Computed values

We ran r²SCAN on LiMnF3 (R-3) (-0.5% biaxial strain in the (11-20) plane) and found that its calculated Eg^dir is 3.804 eV.
We ran WC on ordered GaP0.4As0.4Sb0.2 (#44) (keeping the Al5P2As2Sb lattice) and found that its calculated Eg^dir is 0.381 eV.